Simulation summary

Na3VOS3 (space group Pnma) | DFT (r2SCAN) | heat of formation -1.57 eV/atom
Ca$_2$Au$_5$Zn$_{12}$ (space group R-3m, #166) | DFT (r2SCAN) | heat of formation -0.28 eV/atom
Ca2Au12Zn5 (space group R-3m) | DFT (r2SCAN) | heat of formation -0.36 eV/atom
Sc6Ge2SiS3 (space group C2/m) | DFT (r2SCAN) | heat of formation -1.49 eV/atom